1. rock-salt SrO [Fm-3m], +0.75% uniaxial strain along [001]: PET-OMat-S (machine-learned potential) energy relative to the unstrained cell 0.379 meV/atom, uniaxial stress, positive in tension 0.945 GPa